Computed values

According to r2SCAN+rVV10, the reaction O-H* + Mn(EtCp)2 → O-Mn(EtCp)* + EtCpH (Mn(EtCp)2 = bis(ethylcyclopentadienyl)manganese) on methyl-functionalized amorphous SiO2 (model of SiOCH) with 2.8 Si-CH3/nm² and 1.4 OH/nm² (1.45 nm² cell) (remark: one patch of a glass that a learned potential made; the slab may have a lower form) has an atoms-in-molecules (AIM) charge of the reacting O atom at the transition state of -1.51 e, an atoms-in-molecules (AIM) charge of the reacting H atom at the transition state of 0.46 e and an atoms-in-molecules (AIM) charge of the reacting Mn atom at the transition state of 1.34 e.
At the transition-state theory on optB88-vdW//r2SCAN+rVV10 level, the reaction Ru(tmm)(CO)3 → Ru(tmm)(CO)2* + CO* (Ru(tmm)(CO)3 = tricarbonyl(trimethylenemethane)ruthenium) at a full inhibitor layer of dichlorodimethylsilane (bound by SiMe2Cl2 → SiC2H6Cl* + Cl*; 1.7 per nm²), less one molecule per cell, on clean (100) surface of TiN (1.78 nm² cell, gas at 10 Pa) (remark: not checked against measurements; from a constrained structure, not a true saddle; its electronic state is in doubt; the product can fall back, so it assumes a further step that takes 1 s; with estimated vibrations) shows a log10 of the net turnover frequency in s⁻¹ at 150 °C, neglecting competing reactions of -10.2, a log10 of the net turnover frequency in s⁻¹ at 250 °C, neglecting competing reactions of -10.9 and a log10 of the net turnover frequency in s⁻¹ at 350 °C, neglecting competing reactions of -11.3.
According to HSE06-D3(BJ)//r2SCAN+rVV10, the reaction O-H* + LaCp3 → O-La(C5H5)2* + CpH (LaCp3 = tris(cyclopentadienyl)lanthanum) at a full inhibitor layer of aniline (bound by aniline + OH* → C6H6N* + H2O; 4.2 per nm²) on a-HfO2 (6.7 OH/nm²) (1.19 nm² cell) (remark: not checked against measurements; a surface atom is drawn up, over an unknown barrier; an unconfirmed saddle; one patch of a glass that a learned potential made) has an apparent activation energy relative to the separated reactants of 2.14 eV, an activation barrier from the adsorbed state of 3.06 eV and an inhibitor-induced shift in transition-state energy (inhibited minus uninhibited surface, each at its best site) of 3.47 eV.
At the transition-state theory on optB88-vdW//r2SCAN+rVV10 level, tetrakis(dimethylamido)hafnium adsorbed on a full inhibitor layer of octylphosphonic acid (bound by OctPO3H2 → PC8H18O3* + ½ H2; 5.4 per nm²) on bare (110) face of tungsten (1.48 nm² cell, gas at 10 Pa) (remark: not checked against measurements; with estimated vibrations) shows a log10 of the equilibrium fractional coverage by the intact molecule at 250 °C, ignoring reactions of -8.1.
According to transition-state theory on r2SCAN+rVV10, tricarbonyl(trimethylenemethane)ruthenium adsorbed on a full inhibitor layer of aniline (bound by aniline → C6H6N* + H*; 3.6 per nm²) on clean (111) face of CoSi2 exposing a Si-Co-Si triple layer (1.10 nm² cell, gas at 10 Pa) (remark: not checked against measurements; with estimated vibrations) has a log10 of the equilibrium fractional coverage by the intact molecule at 250 °C, ignoring reactions of -8.4.
At the transition-state theory on optB88-vdW//r2SCAN+rVV10 level, the reaction [C6H5S]* + HfCp(NMe2)3 → NMe2* + [C6H5S]Hf(C5H5)(NMe2)2* (HfCp(NMe2)3 = (cyclopentadienyl)tris(dimethylamido)hafnium) at a full inhibitor layer of benzenethiol (bound by PhSH → C6H5S* + ½ H2; 1.9 per nm²) on bare (0001) face of ruthenium (1.57 nm² cell, gas at 10 Pa) (remark: not checked against measurements; an unconfirmed saddle; the product can fall back, so it assumes a further step that takes 1 s; with estimated vibrations) shows a log10 of the net turnover frequency in s⁻¹ at 150 °C, neglecting competing reactions of -20.3, a log10 of the net turnover frequency in s⁻¹ at 250 °C, neglecting competing reactions of -19.6 and a log10 of the net turnover frequency in s⁻¹ at 350 °C, neglecting competing reactions of -19.7.
According to optB88-vdW//r2SCAN+rVV10, the reaction MoCl3(μ-O)* + H2 → MoHCl2(μ-O)* + HCl on Si(100)-(2×1), with one H on each dimer atom, carrying the product of MoOCl4 → MoOCl3* + Cl* (opening one of the surface's Si-Si bonds) (1.18 nm² cell) (remark: not checked against measurements; other bonds change too; the precursor's own reaction is doubtful) has a reaction energy before product desorption, relative to the separated reactants of 0.63 eV and an E_des of the gaseous product of 0.37 eV.
According to transition-state theory on r2SCAN+rVV10, the reaction Hf(NMe2)4 → C8H23HfN4* + H* (by C-H scission, on the surface's metal atoms; Hf(NMe2)4 = tetrakis(dimethylamido)hafnium) on bare tetragonal W2N(001), of the β-Mo2N type (1.46 nm² cell, gas at 10 Pa) (remark: this method missed its lab check on sticking probabilities; its electronic state is in doubt; the slab has a lower form) has a log10 of the net turnover frequency in s⁻¹ at 150 °C, neglecting competing reactions of 4.1, a log10 of the net turnover frequency in s⁻¹ at 250 °C, neglecting competing reactions of 4.1, a log10 of the net turnover frequency in s⁻¹ at 350 °C, neglecting competing reactions of 4.0 and a log10 of the net turnover frequency in s⁻¹ at 450 °C, neglecting competing reactions of 4.0.
According to transition-state theory on optB88-vdW//r2SCAN+rVV10, the reaction Ru(tmm)(CO)3 → C7H5O3Ru* + H* (by C-H scission; Ru(tmm)(CO)3 = tricarbonyl(trimethylenemethane)ruthenium) at a full inhibitor layer of butanethiol (bound by BuSH + OH* → C4H9S* + H2O; 5.7 per nm²) on OH-covered wurtzite CoO(0001) (5.7 bridging OH/nm²) as a model for the native oxide on Co (1.40 nm² cell, gas at 10 Pa) (remark: not checked against measurements; a structure isn't fully relaxed; from a constrained structure, not a true saddle; the final products' energy is unknown; this method nearly closes the oxide's gap; with estimated vibrations) has a log10 of the net turnover frequency in s⁻¹ at 150 °C, neglecting competing reactions of -72.6, a log10 of the net turnover frequency in s⁻¹ at 250 °C, neglecting competing reactions of -58.9 and a log10 of the net turnover frequency in s⁻¹ at 350 °C, neglecting competing reactions of -49.5.
According to r2SCAN+rVV10, the reaction O-H* + MoCl5 → O-MoCl4* + HCl at a full inhibitor layer of FC6H4NH2 (bound by FC6H4NH2 + OH* → C6H5NF* + H2O; 3.6 per nm²), less one molecule per cell, on amorphous Al2O3 with 7.2 OH per nm² (1.11 nm² cell) (remark: one patch of a glass that a learned potential made; the slab has a lower form) has an atoms-in-molecules (AIM) charge of the reacting O atom at the transition state of -1.24 e, an atoms-in-molecules (AIM) charge of the reacting H atom at the transition state of 0.47 e, an atoms-in-molecules (AIM) charge of the reacting Mo atom at the transition state of 2.13 e and an atoms-in-molecules (AIM) charge of the reacting Cl atom at the transition state of -0.54 e.
According to r2SCAN+rVV10, tricarbonyl(trimethylenemethane)ruthenium adsorbed on a full inhibitor layer of 1,2,4-triazole (bound by triazole → C2H2N3* + ½ H2; 5.4 per nm²), less one molecule per cell, on bare (111) face of copper (1.48 nm² cell) (remark: not checked against measurements; the inhibitors move aside, over an unknown barrier) has a molecular adsorption energy, E(surface + molecule) − E(surface) − E(molecule) of -0.61 eV.
According to transition-state theory on optB88-vdW//r2SCAN+rVV10, the reaction [C4H9S]* + Hf(NMe2)4 → NMe2* + [C4H9S]Hf(NMe2)3 (Hf(NMe2)4 = tetrakis(dimethylamido)hafnium) at a full inhibitor layer of butanethiol (bound by BuSH → C4H9S* + ½ H2; 6.5 per nm²), less one molecule per cell, on clean (110) surface of NiAl (0.92 nm² cell, gas at 10 Pa) (remark: not checked against measurements; a lower path may exist; a surface atom is drawn up, over an unknown barrier; an inhibitor lifts off the surface, over an unknown barrier; from a constrained structure, not a true saddle; the reference layer relaxed to a lower form; with estimated vibrations) has an Arrhenius activation energy at 250 °C, relative to the adsorbed state of 2.72 eV, a log10 of the forward rate constant from the adsorbed state (s⁻¹) at 250 °C of -17.7 and a log10 of the reactive sticking coefficient at 250 °C of -27.1.